DFT results

Crystal  Space group  Method  Shear modulus [GPa]  Tensile modulus [GPa]
AlO₃₂W₈Y₇  Fmm2, no. 42  r²SCAN+U  72  187